Y₁₀CoAl₃ (P6₃/mmc) by r2SCAN+rVV10 => incompressibility 51 GPa
Hf₂ZrN₄ (Pnma) by DFT-r2SCAN => incompressibility 197 GPa
K₂BaSnTe₄ (I4̄2m) by r2SCAN+rVV10 => incompressibility 20 GPa
Y2N (R-3m) by DFT-r2SCAN => incompressibility 80 GPa
MgTi11B24 (R-3m) by DFT-r2SCAN => incompressibility 251 GPa
Ca2PbN2 (P42/mbc) by DFT-r2SCAN => incompressibility 72 GPa
Sm₅Tl₂ (C2/c) by DFT-r2SCAN => incompressibility 47 GPa
delta-AuSn (P6₃/mmc) by DFT-r2SCAN => incompressibility 86 GPa
PbSeO₄ (P2₁/c) by r2SCAN+rVV10 => incompressibility 63 GPa
Sc₄SiS₂ (Cmcm) by r2SCAN+rVV10 => incompressibility 97 GPa
La₃Ni₆Zn₅ (Immm) by DFT-r2SCAN => incompressibility 92 GPa
ThReB₄ (Cmmm) by r2SCAN+rVV10 => incompressibility 249 GPa
YNiAl₂ (Cmcm) by DFT-r2SCAN => incompressibility 97 GPa
antiperovskite Na₃OBr by DFT-r2SCAN => incompressibility 36 GPa; vs experiment: bulk modulus 58.6 GPa (cubic)
ZrCo₂B₂ (I4/mmm) by DFT-r2SCAN => incompressibility 244 GPa
Ga₃VO₇ (R3m) by DFT-r2SCAN => incompressibility 153 GPa
orthorhombic YFeO3 (Pnma) by r2SCAN+U => incompressibility 194 GPa
Pt₂CuSn (P4/mmm) by DFT-r2SCAN => incompressibility 193 GPa
NaCl-type DyBi by r2SCAN+rVV10 => incompressibility 62 GPa
YCu₅Si₃ (Cmcm) by DFT-r2SCAN => incompressibility 129 GPa
Li₂Mg (C2/m) by r2SCAN+rVV10 => incompressibility 21 GPa
Eu5Ru2O12 (C2/m) by DFT-r2SCAN => incompressibility 144 GPa
Mg5Tc2 (I4/mmm) by DFT-r2SCAN => incompressibility 60 GPa
Y₃Zr₂N₄ (P3̄m1) by DFT-r2SCAN => incompressibility 150 GPa
Ni15Si24Bi (P3m1) by DFT-r2SCAN => incompressibility 156 GPa
Y₂Zn₃Ge (Pmc2₁) by DFT-r2SCAN => incompressibility 81 GPa
Sr₂MgN₂ (I4/mmm) by DFT-r2SCAN => incompressibility 66 GPa
LiAg₅Cd₄ (P1̄) by DFT-r2SCAN => incompressibility 78 GPa
CaPt₂Zn₂ (I4/mmm) by r2SCAN+rVV10 => incompressibility 109 GPa
Ba₃Fe₁₀SnO₂₀ (C2/m) by r2SCAN+U => incompressibility 102 GPa
LaPdIn₅ (P4/mmm) by r2SCAN+rVV10 => incompressibility 70 GPa
Ti₅Ge₃ (P6₃/mcm) by DFT-PBEsol => incompressibility 142 GPa